Computed values

- Mg₂La₆ON (Fm3̄m): r2SCAN+rVV10 interband ε2 (0.5 eV) 28, interband ε2 (0.75 eV) 23, interband ε2 (1 eV) 17, interband ε2 (1.25 eV) 19, interband ε2 (1.5 eV) 21, interband ε2 (2 eV) 18
- MoW₂V (P4/mmm): r²SCAN interband ε2 (3 eV) 22, interband ε2 (5 eV) 20
- Al₂Au₂Ba (C2/c): r²SCAN interband ε2 (0.5 eV) 57, interband ε2 (0.75 eV) 43, interband ε2 (1 eV) 30, interband ε2 (1.25 eV) 25, interband ε2 (1.5 eV) 20, interband ε2 (2 eV) 15
- AlCuPdSr (R3m): r²SCAN interband ε2 (3 eV) 4.8, interband ε2 (5 eV) 4.2
- Y3RhPt2 (Cmmm): r²SCAN interband ε2 (0.5 eV) 41, interband ε2 (0.75 eV) 21, interband ε2 (1 eV) 13, interband ε2 (1.25 eV) 11, interband ε2 (1.5 eV) 11, interband ε2 (2 eV) 9.3
- AgIn (Pmmn): r²SCAN interband ε2 (0.5 eV) 74, interband ε2 (0.75 eV) 87, interband ε2 (1 eV) 78, interband ε2 (1.25 eV) 51, interband ε2 (1.5 eV) 31, interband ε2 (2 eV) 19
- AlYC (Cmcm): r2SCAN+rVV10 interband ε2 (0.5 eV) 22, interband ε2 (0.75 eV) 16, interband ε2 (1 eV) 12, interband ε2 (1.25 eV) 13, interband ε2 (1.5 eV) 12, interband ε2 (2 eV) 12
- InPtRuZr (F4̄3m): r²SCAN interband ε2 (0.5 eV) 39, interband ε2 (0.75 eV) 24, interband ε2 (1 eV) 19, interband ε2 (1.25 eV) 15, interband ε2 (1.5 eV) 14, interband ε2 (2 eV) 22
- manganese aluminum (P4/nmm): r²SCAN interband ε2 (0.5 eV) 63, interband ε2 (0.75 eV) 60, interband ε2 (1 eV) 53, interband ε2 (1.25 eV) 39, interband ε2 (1.5 eV) 31, interband ε2 (2 eV) 17
- AlIn₂Ca₄ (R3̄m): r²SCAN interband ε2 (0.5 eV) 56, interband ε2 (0.75 eV) 32, interband ε2 (1 eV) 30, interband ε2 (1.25 eV) 34, interband ε2 (1.5 eV) 22, interband ε2 (2 eV) 16
- Sc2PtAuGe2 (P3m1): r²SCAN interband ε2 (0.5 eV) 12, interband ε2 (0.75 eV) 20, interband ε2 (1 eV) 11, interband ε2 (1.25 eV) 9.0, interband ε2 (1.5 eV) 11, interband ε2 (2 eV) 22
- ZnCu₂Ti (P4/mmm): r²SCAN interband ε2 (3 eV) 12, interband ε2 (5 eV) 7.6